Within PBE, tetragonal KNaPbN2 (P-4m2) (under uniaxial strain of -0.75% in the [110] direction) is found to have a strain energy of 0.451 meV/atom and a longitudinal stress in uniaxial tension (+) or compression (−) of -0.729 GPa.

Within PET-OMat-S (machine-learned potential), trigonal MgCd2BeS4 (P3m1) is found to have a G_H of 15.41 GPa, a polycrystalline Young's modulus (Hill) of 42.44 GPa, an elastic stiffness constant C11 of 70.26 GPa, an elastic stiffness constant C12 of 47.65 GPa, an elastic stiffness constant C13 of 43.72 GPa and an elastic stiffness constant C33 of 116.0 GPa.

Within PBEsol, orthorhombic KLaTi2O6 (Amm2) (under uniaxial strain of +1% in the [100] direction) (remark: doubtful) is found to have a harmonic average of the effective mass of holes over crystal directions of 1.164 m₀.

tetragonal ordered Sc0.25Ga0.5Al0.25N (P-42m) was studied in PBE, where its harmonic average of the effective mass of holes over crystal directions equals 1.691 m₀.

Within PBE, a nanosheet of HfVTe4 (remark: doubtful) is found to have a workfunction of 4.61 eV.

Within PET-OMAD-S (machine-learned potential), trigonal In4AlGaAs4Sb2 (P3m1) (under uniaxial strain of -0.8% in the [1-100] direction) is found to have a strain energy of 0.401 meV/atom and a longitudinal stress in uniaxial tension (+) or compression (−) of -0.563 GPa.

tetragonal ordered InP0.5As0.5 (P-4m2) (applied [001]–[100] shear of +2.25%) was studied in PBEsol, where its lowest zone-centre optic mode frequency (negative when imaginary) equals 57.39 cm⁻¹.

Within PET-OMat-S (machine-learned potential), tetragonal Ba2TiMnO6 (P4/mmm) (remark: not the ground state) is found to have a V/N of 13.0 Å^3/atom.